Calculated properties

Calculations on Ta2FeAl3 (P63/mmc) with DFT (r2SCAN) yield a calculated band gap with SOC of 0.00 eV. Calculations on monoclinic InAu8Cu2 (C2/m, No. 12) with DFT (r2SCAN) yield a calculated band gap with SOC of 0.00 eV. With DFT (r2SCAN), we obtain for Ir2HfAl (P4/mmm) a calculated band gap with SOC of 0.00 eV. With DFT (r2SCAN), we obtain for orthorhombic Pu2NiNaS4 (Cmcm, No. 63) a calculated band gap with SOC of 0.00 eV. Calculations on tetragonal AuRh5Mg2B2 (P4/mbm, No. 127) with DFT (r2SCAN) yield a calculated band gap with SOC of 0.00 eV. With hybrid DFT (HSE06), we obtain for tetragonal BiSnPd2La (P4/nmm, No. 129) a calculated band gap with SOC of 0.00 eV. Calculations on orthorhombic Ir5Ti2Ge (Pbam, No. 55) with DFT (r2SCAN) yield a calculated band gap with SOC of 0.00 eV. With hybrid DFT (HSE06), we obtain for Cu15Nb2V3S20 (P-42m) a calculated band gap with SOC of 2.04 eV. Calculations on trigonal Hg2MgLi3 (P-3m1, No. 164) with DFT (r2SCAN) yield a calculated band gap with SOC of 0.00 eV. With DFT (r2SCAN), we obtain for rhombohedral Ti4PbS8 (R-3m, No. 166) a calculated band gap with SOC of 0.00 eV. With hybrid DFT (HSE06), we obtain for trigonal Ga9As8N (P31m, No. 157) a calculated band gap with SOC of 0.24 eV. Calculations on cubic IrMoTaHf (F-43m, No. 216) with DFT (r2SCAN) yield a calculated band gap with SOC of 0.00 eV. With DFT (r2SCAN), we obtain for tetragonal Au4Si (I-42m, No. 121) a calculated band gap with SOC of 0.00 eV. Calculations on orthorhombic Sn6Mg6Sr (Immm, No. 71) with DFT (r2SCAN) yield a calculated band gap with SOC of 0.00 eV. With r²SCAN+rVV10, we obtain for triclinic NH4Te2·NH3 (P1, No. 1) a calculated band gap with SOC of 0.00 eV. With r²SCAN+rVV10, we obtain for orthorhombic Bi2Y5Sb2 (Cmce, No. 64) a calculated band gap with SOC of 0.00 eV. Calculations on orthorhombic Co2CaSbN (Cmcm, No. 63) with DFT (r2SCAN) yield a calculated band gap with SOC of 0.00 eV. Calculations on tetragonal Co2CrW (P4/mmm, No. 123) with DFT (r2SCAN) yield a calculated band gap with SOC of 0.00 eV. With DFT (r2SCAN), we obtain for tetragonal Ir2NdGe2 (P4/nmm, No. 129) (remark: 4f levels left out) a calculated band gap with SOC of 0.00 eV. With DFT (r2SCAN), we obtain for tetragonal AuLaGe3 (I4mm, No. 107) a calculated band gap with SOC of 0.00 eV. With hybrid DFT (HSE06), we obtain for orthorhombic SnAlBa2Se5 (Cmc21, No. 36) a calculated band gap with SOC of 0.00 eV. With DFT (r2SCAN), we obtain for CmTa2O7 (C2/m) a calculated band gap with SOC of 0.00 eV. With DFT (r2SCAN), we obtain for tetragonal InAu2Sc (P4/mmm, No. 123) a calculated band gap with SOC of 0.00 eV. Calculations on rhombohedral La2SbTe (R-3m, No. 166) with r²SCAN+rVV10 yield a calculated band gap with SOC of 0.00 eV.